Computed values

| Formula | Space group | Functional | Remark | Energy of mixing ΔE_mix (reference states: TiMoWO₉ and HfMoWO₉, both in space group P4mm) [meV/atom] |
|---|---|---|---|---|
| HfTiMo₂W₂O₁₈ | I4mm, #107 | HISS | doubtful: it includes the strain energy of another functional's geometry | -55.40 |